DFT results

We ran PBEsol on the (110) surface plane of tiemannite (HgSe) (4.3 Å slab) and found that its surface energy is 0.16 J/m².
When the (110) surface plane of galena (PbS) (12.5 Å slab) is calculated with PET-MAD-S 1.6 (machine-learned potential), the surface energy is 0.32 J/m².